[DFT-PBEsol] Pd9Sn2Bi (P4/mmm), Pb substituting for Sn, 1 in 4: substitution energy = 1.0 eV